formula  symmetry  case  functional  defect formation energy [eV]
zinc-blende AlP  F-43m  neutral P vacancy, 54-atom cell, P-rich  MACE-MPA-0 (machine-learned potential)  3.48
Li<sub>3</sub>Sb  Pm-3m, cubic  V<sub>Li</sub>[0] (site 2 of 2), 32-atom supercell, Li-rich conditions  PBEsol  1.06